First-principles data

formula  symmetry  case  theory  remark  result
h-BN  P63/mmc  vacancy of N next to interstitial H, at the measured lattice, charge 0, atom: B with 1 H at 1.18 Å and 2 N at 1.43 Å, 1.2 Å from the defect  r2SCAN ΔSCF  such values missed their lab check, which had only other elements  core-level B 1s binding-energy shift (relative to the perfect crystal) -0.67 eV; initial-state part of the B 1s shift (relative to the perfect crystal) -0.41 eV; final-state (screening) part of the B 1s shift (relative to the perfect crystal) -0.26 eV
pristine GaN(10-10)  -  B atom (in B2H6; bonded to 4 H) of reacted B2H6 (rearranged), surface coverage 1.01 nm⁻²  r2SCAN ΔSCF on r2SCAN+rVV10 geometries  not checked against measurements; other products may be lower  core-level B 1s binding-energy shift (relative to B bonded to 4 H and B in gaseous B2H6) -2.81 eV; initial-state part of the B 1s shift (relative to B bonded to 4 H and B in gaseous B2H6) -0.29 eV; final-state (screening) part of the B 1s shift (relative to B bonded to 4 H and B in gaseous B2H6) -2.52 eV
B1 MgO  -  B_Mg–B_Mg center, charge 0, atom: B with 3 O at 1.49 to 1.62 Å, 1 B at 1.61 Å and 3 Mg at 2.47 to 2.51 Å, part of the defect  HSE06 ΔSCF on r2SCAN geometries  such values missed their lab check, which had only other elements  core-level B 1s binding-energy shift (relative to B on Mg's site at charge +1) -3.37 eV
hydroxylated (001) surface of monoclinic HfO2 with 7.6 bridging OH groups per nm²  -  B atom (in B2H6; bonded to 4 H) of reacted B2H6 (rearranged), surface coverage 0.95 nm⁻²  r2SCAN ΔSCF on r2SCAN+rVV10 geometries  not checked against measurements; other products may be lower  core-level B 1s binding-energy shift (relative to B bonded to 4 H and B in gaseous B2H6) -3.20 eV; initial-state part of the B 1s shift (relative to B bonded to 4 H and B in gaseous B2H6) -1.21 eV; final-state (screening) part of the B 1s shift (relative to B bonded to 4 H and B in gaseous B2H6) -1.99 eV
hafnon (HfSiO4)  -  B_Si–P_Si center, charge 0, atom: B with 4 O at 1.50 to 1.51 Å, part of the defect  r2SCAN ΔSCF  such values missed their lab check, which had only other elements  core-level B 1s binding-energy shift (relative to B on Si's site at charge -1) 0.29 eV; initial-state part of the B 1s shift (relative to B on Si's site at charge -1) 0.29 eV; final-state (screening) part of the B 1s shift (relative to B on Si's site at charge -1) 0.00 eV